Zr3TaW8 in P3m1, no. 156 was studied in r²SCAN+SOC (remark: doubtful: it includes the strain energy of another functional's geometry), where its E_mix (ref. TaW2 and ZrW2, both P63/mmc) equals -5.198 meV per atom.